compound, system, functional, remark, "O 1s binding energy shift without final-state effects, relative to the O average in the defect-free film [eV]", "initial-state contribution to the O 1s binding energy shift, referenced to the same atom with no defect present [eV]"
"InGaZnO₄ (amorphous, quench rate = 3 K/ps)", "O atom (bonded to 1 In, 1 Ga and 1 Zn; 3.28 Å from the defect) at interstitial H (charge -1; as H on metal; nearest metals In at 1.8 Å, Ga at 1.9 Å, Ga at 2.5 Å, Ga at 2.8 Å and In at 3.8 Å)", r²SCAN, "not checked against measurements; a learned potential made the glass; usually not the lowest form at this charge; includes a lasting rearrangement of the glass; without the cell's charged background, about 0.2 eV higher per unit of positive charge; with the core hole its sign may differ", -0.44, -0.03